{"formula": "TiHf2S6 (titanium hafnium sulfide)", "sg": "P-31m", "case": "2D sheet, 1 monolayer", "xc": "hybrid DFT (HSE06)", "computed band gap Eg [eV]": 1.59}
{"formula": "CoPt2Cu intermetallic", "sg": "P4/mmm", "xc": "EAM (force field)", "volume per atom [Å^3/atom]": 12.9}
{"formula": "NiAlP", "case": "(110) film, about 12 Å thick (on the ordered crystal's own axes)", "xc": "DFT (r2SCAN)", "WF [eV]": 4.41}
{"formula": "Sc3Zn9Al2 intermetallic", "sg": "C2/m", "case": "niobium substitutional on scandium (12-fold site), 1-in-6 replacement", "xc": "r2SCAN+rVV10+SOC", "density of states within about 0.4 eV of the Fermi energy [states/eV per atom]": 0.422}
{"formula": "SrBi2O4 (strontium bismuth oxide)", "sg": "R-3m", "case": "2D sheet, 2L", "xc": "HSE06+D3", "computed band gap Eg [eV]": 3.34}
{"formula": "HfSeTe", "sg": "Pm", "case": "2D sheet, 1 monolayer", "xc": "rVV10", "WF [eV]": 4.98}
{"formula": "Co2PtNi9 intermetallic", "sg": "P4/mmm", "case": "copper substitutional on nickel (site 1 of 4), 5.56% Cu-doped", "xc": "DFT-LDA", "density of states within about 0.4 eV of the Fermi energy [states/eV per atom]": 1.447, "spin polarization near the Fermi level [%]": -55.81, "cell spin magnetic moment [μB]": 17.08, "maximum spin magnetic moment on a single atom [μB]": 1.696}
{"formula": "WMo2S5Te", "sg": "P3m1", "case": "neutral tungsten on the sulfur site (site 1 of 5), 63-atom cell, μi = μi(pure element)", "xc": "rVV10", "formation energy E_f [eV]": 5.68}
{"formula": "CuCd2AlSe4 (copper cadmium aluminum selenide)", "sg": "I-4", "xc": "TM", "volume per atom [Å^3/atom]": 24.6}
{"formula": "SrNiCuSi", "sg": "R3m", "case": "(11-20) surface, 6.1 Å film", "xc": "hybrid DFT (HSE06)", "density of states within about 0.2 eV of the Fermi energy [states/eV per atom]": 0.522}
{"formula": "Nb5Ru intermetallic", "sg": "Cmmm", "xc": "DFT (PBEsol)", "volume per atom [Å^3/atom]": 16.7}
{"formula": "HfTa5N6 (hafnium tantalum nitride)", "sg": "P-3m1", "xc": "MS0", "density of states within about 0.4 eV of the Fermi energy [states/eV per atom]": 0.295}
{"formula": "Cd4HgS2Te3", "sg": "Cm", "xc": "DFT (r2SCAN)", "computed band gap Eg [eV]": 0.59}
{"formula": "AuCu4", "sg": "I4/mmm", "case": "(110) surface, 7.7 Å film", "xc": "DFT (PBEsol)", "WF [eV]": 4.87}
{"formula": "2H-NbS2", "sg": "P63/mmc", "xc": "DFT-LDA", "density of states within about 0.4 eV of the Fermi energy [states/eV per atom]": 0.731}
{"formula": "CdHg2SeTe2", "sg": "Imm2", "case": "(100) surface, slab thickness = 6.8 Å", "xc": "HISS+SOC", "computed band gap Eg [eV]": 1.54}
{"formula": "LaIr6Sn4 intermetallic", "sg": "P-6m2", "xc": "DFT (r2SCAN)", "density of states within about 0.4 eV of the Fermi energy [states/eV per atom]": 0.440}
{"formula": "C2N2H5Cl", "sg": "Cmc21", "case": "2D sheet, 3L", "xc": "rSCAN", "remark": "doubtful", "valence band maximum below the vacuum level [eV]": 7.75}
{"formula": "Hf4ZnAlN2", "sg": "P-6m2", "case": "(11-20) surface, 4.8 Å film", "xc": "AM05", "WF [eV]": 3.08}
{"formula": "TiCoNiGa intermetallic", "sg": "F-43m", "xc": "hybrid DFT (HSE06)", "density of states within about 0.2 eV of the Fermi energy [states/eV per atom]": 0.138, "spin polarization near the Fermi level [%]": 100, "maximum spin magnetic moment on a single atom [μB]": 1.645}
{"formula": "Ag3Ga2 intermetallic", "sg": "R-3", "xc": "DFT (PBEsol)", "B0 [GPa]": 91}
{"formula": "Pd2InSb (palladium indium antimonide)", "sg": "P21/c", "case": "(100) surface, slab thickness = 7.9 Å", "xc": "DFT (PBEsol)", "WF [eV]": 4.41}
{"formula": "MgLa2Al intermetallic", "sg": "Fm-3m", "case": "(110) surface, slab thickness = 5.4 Å", "xc": "SevenNet-l3i5 (machine-learned potential)", "E_surf [J m-2]": 0.50}
{"formula": "KV2Br5Cl", "sg": "Cm", "xc": "DFT (PBEsol)", "density of states within about 0.4 eV of the Fermi energy [states/eV per atom]": 0.680, "spin polarization near the Fermi level [%]": 100, "maximum spin magnetic moment on a single atom [μB]": 2.174, "KV2Cl6–KV2Br6 mixing energy (P-31m endmembers as reference) [meV atom⁻¹]": 0.284}